| compound | case | theory | remark | molecular adsorption energy (negative if bound) [eV] |
|---|---|---|---|---|
| a-SiO2 with an OH site density of 4.1 sites/nm² | 1-octanethiol adsorbed, 2.90 nm² cell | optB88-vdW//r2SCAN+rVV10 | not checked against measurements; one patch of a glass that a learned potential made; the slab has a lower form | -1.32 |
| amorphous Si3N4 with 4.3 NH2 and 4.3 NH per 100 Å² of surface | bis(ethylcyclopentadienyl)ruthenium adsorbed on a full inhibitor layer of butanoic acid (bound by nPrCOOH + NH2* → C4H7O2* + NH3; 4.3 per nm²), 1.16 nm² cell | r2SCAN+rVV10 | not checked against measurements; one patch of a glass that a learned potential made; the slab has a lower form | -0.84 |
| bare W(110) | dichlorobis(cyclopentadienyl)hafnium adsorbed on a full inhibitor layer of (dimethylamino)trimethylsilane (bound by SiMe3(NMe2) → SiC5H14N* + ½ H2; 2.0 per nm²), 1.48 nm² cell | r2SCAN+rVV10 | not checked against measurements | -0.56 |
| clean Ru(0001) | bis(ethylcyclopentadienyl)ruthenium adsorbed on a full inhibitor layer of isopropanol (bound by iPrOH → C3H7O* + ½ H2; 3.8 per nm²), 1.57 nm² cell | optB88-vdW//r2SCAN+rVV10 | not checked against measurements | -0.80 |